Calculated properties

Calculations on Ta on the Si site in 4H-silicon carbide (4H polytype, charge 0, spin 1/2, on the quasi-cubic site of Si, about C1 symmetry, nucleus: Si with 4 C at 1.85 to 1.89 Å, 3.15 Å from the atom with the most spin, mean of 2 alike) with DD-PBE0 on HSE06 geometries (remark: not fully relaxed) yield a spin-up minus spin-down electron count in the atom's Voronoi cell of 0.018 electrons.
With PBEsol on HSE06 geometries, we obtain for Si on Hf's site next to W on Hf's site in monoclinic HfO2 (P21/c) (charge 0, spin 1, about C1 symmetry, nucleus: Si with 4 O at 1.65 to 1.72 Å, part of the defect, 3.65 Å from the atom with the most spin) a spin-up minus spin-down electron count in the atom's Voronoi cell of 0.011 electrons.